Calculated properties

Calculations on SrPdZnGe$_{2}$ in I$\bar{4}$m2 with DFT (PBEsol) yield a density of states within about 0.2 eV of the Fermi energy of 0.335 states/eV per atom, a G$_{Hill}$ of 36.37 GPa, a Hill-averaged Young's modulus of 94.66 GPa, a C$_{11}$ of 136.5 GPa, a C$_{12}$ of 31.36 GPa and a C$_{13}$ of 62.19 GPa.
With DFT (PBEsol), we obtain for Pd$_{5}$AuAl$_{6}$(001) surface in P2/m (thickness t = 13.0 Å) a density of states within about 0.2 eV of the Fermi energy of 0.324 states/eV per atom.
Calculations on a (100) film of Ti2ZnAl3 (about 8 Å thick (on the ordered crystal's own axes), with Sn for the outermost Al) with TM yield a density of states within about 0.2 eV of the Fermi energy of 0.588 states/eV per atom.
Calculations on Co$_{4}$Pt$_{3}$(100) surface in I4/mmm (thickness t = 4.0 Å) with DFT (PBEsol) yield a density of states within about 0.2 eV of the Fermi energy of 1.216 states/eV per atom, an electron spin polarization in an energy window around E$_{F}$ of -56.43 % and a largest local magnetic moment (spin contribution) of 2.012 Bohr magnetons.
With HSE06 hybrid DFT, we obtain for V$_{8}$Ru(101) surface in I4/mmm (thickness t = 11.2 Å) a density of states within about 0.2 eV of the Fermi energy of 0.877 states/eV per atom.
With r²SCAN+rVV10, we obtain for NbPt$_{6}$Ni$_{2}$(100) surface in C2/m (thickness t = 11.0 Å) a density of states within about 0.2 eV of the Fermi energy of 0.838 states/eV per atom.
With HSEsol, we obtain for TiVC$_{2}$ in P6$_{3}$/mmc a density of states within about 0.2 eV of the Fermi energy of 0.502 states/eV per atom.
With HSE06 hybrid DFT, we obtain for YNiZn$_{3}$ in P2$_{1}$/m a density of states within about 0.2 eV of the Fermi energy of 0.503 states/eV per atom.
With HSEsol, we obtain for a (001) slab of ScTiIr (thickness ≈ 8 Å, indices referred to the ordered cell, La substituted for the outermost Sc) a density of states within about 0.2 eV of the Fermi energy of 0.520 states/eV per atom, an electron spin polarization in an energy window around E$_{F}$ of -5.10 % and a largest local magnetic moment (spin contribution) of 0.636 Bohr magnetons.
With r²SCAN+rVV10, we obtain for Fe4Rh5Zn in P4/mmm a density of states within about 0.2 eV of the Fermi energy of 0.464 states/eV per atom, an electron spin polarization in an energy window around E$_{F}$ of -67.47 % and a largest local magnetic moment (spin contribution) of 3.461 Bohr magnetons.
Calculations on HfNb$_{2}$Sb(001) surface in Cmcm (thickness t = 5.3 Å) with r²SCAN+SOC yield a density of states within about 0.2 eV of the Fermi energy of 0.932 states/eV per atom.
Calculations on Zr$_{2}$S(11$\bar{2}$0) surface in P$\bar{3}$m1 (thickness t = 7.0 Å) with HSE06 hybrid DFT yield a density of states within about 0.2 eV of the Fermi energy of 0.571 states/eV per atom.
With DFT (PBEsol), we obtain for Sc$_{2}$NS in P6$_{3}$/mmc a density of states within about 0.2 eV of the Fermi energy of 0.392 states/eV per atom, a G$_{Hill}$ of 110.4 GPa, a Hill-averaged Young's modulus of 266.4 GPa, a C$_{11}$ of 283.2 GPa, a C$_{12}$ of 79.22 GPa and a C$_{13}$ of 83.92 GPa.
Calculations on the (10-10) surface of Sc3GaO in P63/mmc (10.5 Å film) with HSEsol yield a density of states within about 0.2 eV of the Fermi energy of 0.721 states/eV per atom.
Calculations on FePt$_{4}$Pd$_{4}$(110) surface in I4/mmm (thickness t = 11.6 Å) with HSE06 hybrid DFT yield a density of states within about 0.2 eV of the Fermi energy of 0.483 states/eV per atom, an electron spin polarization in an energy window around E$_{F}$ of -42.80 % and a largest local magnetic moment (spin contribution) of 3.823 Bohr magnetons.
Calculations on Ti$_{3}$Ir$_{2}$NiInAl$_{2}$(010) surface in Amm2 (thickness t = 6.2 Å) with HSE06 hybrid DFT yield a density of states within about 0.2 eV of the Fermi energy of 0.746 states/eV per atom.
With optB88-vdW, we obtain for ZrNbGa in P4/nmm a density of states within about 0.2 eV of the Fermi energy of 0.831 states/eV per atom.
Calculations on In2Au2Sn in P21/m with r²SCAN+SOC yield a density of states within about 0.2 eV of the Fermi energy of 0.315 states/eV per atom.
Calculations on Rh$_{2}$CoAl in Fm$\bar{3}$m with OFR2 yield a density of states within about 0.2 eV of the Fermi energy of 1.042 states/eV per atom, a Fermi-surface average of v$_{F}$ of 1.637 10⁵ m/s, an electron spin polarization in an energy window around E$_{F}$ of -67.37 % and a largest local magnetic moment (spin contribution) of 1.994 Bohr magnetons.
With DFT-LDA, we obtain for Ti$_{3}$MoAl$_{2}$(11$\bar{2}$0) surface in P$\bar{3}$m1 (thickness t = 8.9 Å) a density of states within about 0.2 eV of the Fermi energy of 1.040 states/eV per atom.
With r2SCAN meta-GGA, we obtain for Sc$_{5}$GeSe$_{5}$(100) surface in C2/m (thickness t = 5.7 Å) a density of states within about 0.2 eV of the Fermi energy of 0.328 states/eV per atom.
Calculations on SrNiCuSi in P-6m2 with HISS yield a density of states within about 0.2 eV of the Fermi energy of 0.353 states/eV per atom.
Calculations on the (100) surface of BaCuSn3 in I4mm (9.8 Å film) with DFT (PBEsol) (remark: doubtful) yield a density of states within about 0.2 eV of the Fermi energy of 0.304 states/eV per atom.
Calculations on Cu$_{8}$P(100) surface in I4/mmm (thickness t = 7.6 Å) with SCAN+rVV10 yield a density of states within about 0.2 eV of the Fermi energy of 0.232 states/eV per atom.
With HSE06+D3(BJ), we obtain for a 2D form of HfSbTe$_{4}$ in C2/m (1-layer) a density of states within about 0.2 eV of the Fermi energy of 0.332 states/eV per atom.
Calculations on Zr5In in Cmmm with DFT (PBEsol) yield a density of states within about 0.2 eV of the Fermi energy of 1.131 states/eV per atom, a G$_{Hill}$ of 35.08 GPa, a Hill-averaged Young's modulus of 94.39 GPa, a Hill-averaged Poisson ratio of 0.345, a polycrystalline P-wave velocity of 4.532 km/s and an isotropic aggregate V$_{S}$ of 2.203 km/s.
With HSE06 hybrid DFT, we obtain for a (11-20) film of LaTaSi3 (about 9 Å thick (on the ordered crystal's own axes), with Ge for the outermost Si) a density of states within about 0.2 eV of the Fermi energy of 0.499 states/eV per atom.
With DFT (PBEsol), we obtain for a (110) slab of Sr$_{2}$Au$_{2}$Bi (thickness ≈ 14 Å, indices referred to the ordered cell, Ba substituted for the outermost Sr) a density of states within about 0.2 eV of the Fermi energy of 0.342 states/eV per atom.
Calculations on BaIr$_{4}$Ge$_{6}$(001) surface in I$\bar{4}$2m (thickness t = 13.4 Å) with r2SCAN meta-GGA yield a density of states within about 0.2 eV of the Fermi energy of 0.357 states/eV per atom.
With HSE06 hybrid DFT, we obtain for a (110) slab of Pd$_{2}$AgGa (ca. 8 Å thick, outermost silver exchanged for cadmium) a density of states within about 0.2 eV of the Fermi energy of 0.277 states/eV per atom.
Calculations on Rh$_{3}$Cu(10$\bar{1}$0) surface in R$\bar{3}$m (thickness t = 7.7 Å) with BEEF-vdW yield a density of states within about 0.2 eV of the Fermi energy of 1.516 states/eV per atom.
With r²SCAN+SOC, we obtain for Sr$_{2}$Pt$_{2}$Sn in C2/c a density of states within about 0.2 eV of the Fermi energy of 0.472 states/eV per atom.